Calculations on Ni₅AuZn₆ in Pmmm (+0.5% uniaxial strain along [100]) with PET-OMat-S (machine-learned potential) yield a total energy per atom referenced to zero strain of 0.062 meV/atom and a σ (uniaxial, tension positive) of 0.316 GPa.
Calculations on 2H-silicon carbide in P6₃mc (+1.5% biaxial strain in the (0001) plane) with CHGNet 0.3.0 (machine-learned potential) yield a total energy per atom referenced to zero strain of 4.674 meV/atom and a mean in-plane stress (negative in compression) of 4.684 GPa.
Calculations on Ge15Si in Pm (-4.5% uniaxial strain along [010]) with PBEsol yield a total energy per atom referenced to zero strain of 18.53 meV/atom and a σ (uniaxial, tension positive) of -5.782 GPa.
With Tersoff (force field), we obtain for wurtzite Si₀.₅Ge₀.₅ in P6₃mc (+3.6% biaxial strain in the (0001) plane) a total energy per atom referenced to zero strain of 32.35 meV/atom and a mean in-plane stress (negative in compression) of 6.386 GPa.
With Stillinger-Weber (force field), we obtain for a sheet of ordered WSe₁.₅Te₀.₅ (+1.6% biaxial strain in its plane) a total energy per atom referenced to zero strain of 7.041 meV/atom and a mean in-plane 2D stress (positive = tensile) of 2.107 N/m.
With PBE+D3, we obtain for B₂AlP₂As in P3m1 (+2.4% uniaxial strain along [0001]) a total energy per atom referenced to zero strain of 7.549 meV/atom and a σ (uniaxial, tension positive) of 6.561 GPa.
Calculations on rutile germanium dioxide (-1% biaxial strain in the (001) plane) with PET-OMat-S (machine-learned potential) yield a total energy per atom referenced to zero strain of 1.947 meV/atom and a mean in-plane stress (negative in compression) of -3.277 GPa.
Calculations on NbMoN₂ in P3̄m1 (-2% uniaxial strain along [0001]) with PET-OMAD-S (machine-learned potential) yield a total energy per atom referenced to zero strain of 7.964 meV/atom and a σ (uniaxial, tension positive) of -12.34 GPa.
With SevenNet-l3i5+D3(BJ) (machine-learned potential), we obtain for In6WO12 in R-3 (+0.5% uniaxial strain along [1-100]) a total energy per atom referenced to zero strain of 0.137 meV/atom and a σ (uniaxial, tension positive) of 0.691 GPa.
With LDA, we obtain for RbVMnO₆ in Imma (+2.25% biaxial strain in the (100) plane, other dimensions held) (remark: doubtful) a total energy per atom referenced to zero strain of 12.41 meV/atom.
Calculations on MgZn3O4 in P3m1 (-2% biaxial strain in the (0001) plane) with PET-OMAD-S (machine-learned potential) yield a total energy per atom referenced to zero strain of 6.475 meV/atom and a mean in-plane stress (negative in compression) of -4.359 GPa.
Calculations on Ti₃NiSi₄ in Pm (+1.5% uniaxial strain along [001], other dimensions held) with MACE-MPA-0 (machine-learned potential) yield a total energy per atom referenced to zero strain of 1.657 meV/atom and a σ (uniaxial, tension positive) of 2.496 GPa.
Calculations on Mg2SnGeO6 in R3 (+1.6% uniaxial strain along [1-100], other dimensions held) with PBEsol yield a total energy per atom referenced to zero strain of 2.356 meV/atom and a σ (uniaxial, tension positive) of 4.897 GPa.
Calculations on HfWO₅ in Pm (+1.5% biaxial strain in the (100) plane) with PBEsol yield a total energy per atom referenced to zero strain of 3.588 meV/atom and a mean in-plane stress (negative in compression) of 3.233 GPa.
With PBEsol, we obtain for MgTiNi₂Bi₂ in R3m (+1% biaxial strain in the (0001) plane) a total energy per atom referenced to zero strain of 1.989 meV/atom and a mean in-plane stress (negative in compression) of 1.798 GPa.
Calculations on zinc-blende BeSe in F-43m (+2% uniaxial strain along [110]) with MS2 yield a total energy per atom referenced to zero strain of 2.958 meV/atom and a σ (uniaxial, tension positive) of 2.808 GPa.
With PBEsol, we obtain for InFe3O6 in R3 (+3% biaxial strain in the (0001) plane) (remark: doubtful) a total energy per atom referenced to zero strain of 18.12 meV/atom.
Calculations on CdZn₅S₆ in P3m1 (+3% biaxial strain in the (0001) plane, other dimensions held) with Stillinger-Weber (force field) yield a total energy per atom referenced to zero strain of 21.28 meV/atom and a mean in-plane stress (negative in compression) of 5.445 GPa.
With SevenNet-l3i5 (machine-learned potential), we obtain for GaAl₂N₃ in Cm (-1.2% uniaxial strain along [100]) a total energy per atom referenced to zero strain of 1.372 meV/atom and a σ (uniaxial, tension positive) of -3.334 GPa.
Calculations on NiAuSn₈ in C222 (+2% biaxial strain in the (001) plane, other dimensions held) with r2SCAN (remark: doubtful) yield a total energy per atom referenced to zero strain of 8.528 meV/atom.
Calculations on Nb₈CN₇ in P3̄m1 (+4.5% shear strain between [1-100] and [0001]) with PET-OMat-S (machine-learned potential) yield a total energy per atom referenced to zero strain of 10.78 meV/atom and a shear component of the stress tensor of 7.090 GPa.
With MACE-MPA-0 (machine-learned potential), we obtain for Fe (iron) in I4/mmm (+4.5% shear strain between [100] and [001]) (remark: doubtful) a total energy per atom referenced to zero strain of 7.837 meV/atom and a shear component of the stress tensor of 5.427 GPa.
With MACE-MPA-0 (machine-learned potential), we obtain for Ca₂Mg₄AsBi₃ in Cm (-1.2% uniaxial strain along [001]) a total energy per atom referenced to zero strain of 0.689 meV/atom and a σ (uniaxial, tension positive) of -0.640 GPa.
Calculations on RuCo₃GeSi₃ in R3 (+0.8% uniaxial strain along [11-20]) with PET-OMat-S (machine-learned potential) yield a total energy per atom referenced to zero strain of 0.554 meV/atom and a σ (uniaxial, tension positive) of 1.855 GPa.